lithium disilicate (space group Ccc2) by DFT (r2SCAN) => mean force-constant self-term for Li 80 N/m, mean force-constant self-term for Si 771 N/m, mean force-constant self-term for O 360 N/m
C9H7NO4Zn (space group C2/c) by r2SCAN+rVV10 => mean force-constant self-term for N 637 N/m, mean force-constant self-term for H 227 N/m, mean force-constant self-term for Zn 156 N/m, mean force-constant self-term for C 806 N/m, mean force-constant self-term for O 419 N/m
LaY₂In₃Te₆ (space group C2/m) by r2SCAN+rVV10 => mean force-constant self-term for La 97 N/m, mean force-constant self-term for Y 92 N/m, mean force-constant self-term for In 23 N/m, mean force-constant self-term for Te 66 N/m
Ag₆(PF₆)F₆ (space group R-3) by DFT (r2SCAN) => mean force-constant self-term for Ag 85 N/m, mean force-constant self-term for P 800 N/m, mean force-constant self-term for F 136 N/m
La2CuTiS5 (space group Cmc21) by DFT (r2SCAN) => mean force-constant self-term for La 117 N/m, mean force-constant self-term for Cu 83 N/m, mean force-constant self-term for Ti 122 N/m, mean force-constant self-term for S 116 N/m
RbBS2 (space group R-3c) by r2SCAN+rVV10 => mean force-constant self-term for Rb 32 N/m, mean force-constant self-term for B 314 N/m, mean force-constant self-term for S 197 N/m
Ba₂TmCu₃O₆ (space group P4/mmm) by DFT (r2SCAN) => mean force-constant self-term for Ba 94 N/m, mean force-constant self-term for Tm 164 N/m, mean force-constant self-term for Cu 229 N/m, mean force-constant self-term for O 152 N/m
NiCo3F8 (space group P1) by r2SCAN+U => mean force-constant self-term for Ni 225 N/m, mean force-constant self-term for Co 197 N/m, mean force-constant self-term for F 114 N/m
MnNiAs (space group P-62m) by DFT (r2SCAN) => mean force-constant self-term for Mn 84 N/m, mean force-constant self-term for Ni 102 N/m, mean force-constant self-term for As 167 N/m
Cs2PtH4 (space group P42/mnm) by DFT (r2SCAN) => mean force-constant self-term for Cs 26 N/m, mean force-constant self-term for Pt 337 N/m, mean force-constant self-term for H 89 N/m
Ba₂TbNbO₆ (space group I4/m) by DFT (r2SCAN) => mean force-constant self-term for Ba 88 N/m, mean force-constant self-term for Tb 253 N/m, mean force-constant self-term for Nb 420 N/m, mean force-constant self-term for O 156 N/m
SmCuS₂ (space group P2₁/c) by DFT (r2SCAN) => mean force-constant self-term for Sm 124 N/m, mean force-constant self-term for Cu 60 N/m, mean force-constant self-term for S 118 N/m
tantalum pentafluoride (space group C2/m) by r2SCAN+rVV10 => mean force-constant self-term for Ta 757 N/m, mean force-constant self-term for F 181 N/m
SiOF₂ (space group P2₁) by r2SCAN+rVV10 => mean force-constant self-term for Si 850 N/m, mean force-constant self-term for O 440 N/m, mean force-constant self-term for F 240 N/m
Ba3Bi2(PO4)4 (space group C2/c) by DFT (r2SCAN) => mean force-constant self-term for Ba 94 N/m, mean force-constant self-term for Bi 205 N/m, mean force-constant self-term for P 983 N/m, mean force-constant self-term for O 310 N/m
α-quartz beryllium fluoride by DFT (r2SCAN) => mean force-constant self-term for Be 300 N/m, mean force-constant self-term for F 190 N/m
yttrium oxyorthogermanate (space group C2/c) by DFT (r2SCAN) => mean force-constant self-term for Y 232 N/m, mean force-constant self-term for Ge 612 N/m, mean force-constant self-term for O 226 N/m
ZnScGaO₄ (space group R3m) by DFT (r2SCAN) => mean force-constant self-term for Zn 174 N/m, mean force-constant self-term for Sc 223 N/m, mean force-constant self-term for Ga 327 N/m, mean force-constant self-term for O 215 N/m
In₃GeO₆ (space group Cmc2₁) by DFT (r2SCAN) => mean force-constant self-term for In 188 N/m, mean force-constant self-term for Ge 491 N/m, mean force-constant self-term for O 167 N/m
alpha-NbO2 (space group I41/a) by DFT (r2SCAN) => mean force-constant self-term for Nb 395 N/m, mean force-constant self-term for O 200 N/m
Rb₂ScSi₄O₁₀F (space group I4/m) by DFT (r2SCAN) => mean force-constant self-term for Rb 47 N/m, mean force-constant self-term for Sc 275 N/m, mean force-constant self-term for Si 768 N/m, mean force-constant self-term for O 356 N/m, mean force-constant self-term for F 98 N/m
Cs2HfI6 (space group Fm-3m) by r2SCAN+rVV10 => mean force-constant self-term for Cs 15 N/m, mean force-constant self-term for Hf 146 N/m, mean force-constant self-term for I 54 N/m
Ca₃Sn₂S₇ (space group P6₃) by r2SCAN+rVV10 => mean force-constant self-term for Ca 82 N/m, mean force-constant self-term for Sn 216 N/m, mean force-constant self-term for S 112 N/m
AgI (space group F-43m) by r2SCAN+rVV10 => mean force-constant self-term for Ag 41 N/m, mean force-constant self-term for I 68 N/m
WMo₃Se₈ (space group P-6m2) by r2SCAN+rVV10 => mean force-constant self-term for W 368 N/m, mean force-constant self-term for Mo 352 N/m, mean force-constant self-term for Se 194 N/m
CsPr(CO3)2 (space group P-1) by DFT (r2SCAN) => mean force-constant self-term for Cs 41 N/m, mean force-constant self-term for Pr 218 N/m, mean force-constant self-term for C 886 N/m, mean force-constant self-term for O 382 N/m
KAsOF₄ (space group P2₁/c) by DFT (r2SCAN) => mean force-constant self-term for K 35 N/m, mean force-constant self-term for As 750 N/m, mean force-constant self-term for O 309 N/m, mean force-constant self-term for F 170 N/m
CdBeSe₂ (space group Pmc2₁) by DFT (r2SCAN) => mean force-constant self-term for Cd 96 N/m, mean force-constant self-term for Be 99 N/m, mean force-constant self-term for Se 134 N/m
LaCdSbO (space group P4/nmm) by DFT (r2SCAN) => mean force-constant self-term for La 133 N/m, mean force-constant self-term for Cd 71 N/m, mean force-constant self-term for Sb 95 N/m, mean force-constant self-term for O 99 N/m
Sc₅Si₃ (space group P6₃/mcm) by DFT (r2SCAN) => mean force-constant self-term for Sc 115 N/m, mean force-constant self-term for Si 119 N/m
KCa(NH₂)₃ (space group P2₁/c) by DFT (r2SCAN) => mean force-constant self-term for K 33 N/m, mean force-constant self-term for Ca 130 N/m, mean force-constant self-term for N 507 N/m, mean force-constant self-term for H 248 N/m
In₃GaO₆ (space group R-3) by DFT (r2SCAN) => mean force-constant self-term for In 265 N/m, mean force-constant self-term for Ga 261 N/m, mean force-constant self-term for O 198 N/m